DFT results

crystal	symmetry	functional	remark	magnetic moment per atom [Bohr magnetons per atom]
CaBi(PO4)Cl2	C2	r²SCAN+rVV10	-	0.00
ZrTi2Si	P4/mmm	r2SCAN meta-GGA	the magnetic order is undecided	0.05
Mo12Fe12C5	F-43m	r2SCAN meta-GGA	-	1.06
Sc2WTe5	P1	r²SCAN+rVV10	-	0.00
TaW2	Fd-3m	r2SCAN meta-GGA	-	0.00
VZnC	P2_1/m	r2SCAN meta-GGA	-	0.00
BaV3NS4	P1	r2SCAN meta-GGA	-	0.00
BiP2O6F	P2_1/m	r²SCAN+rVV10	-	0.00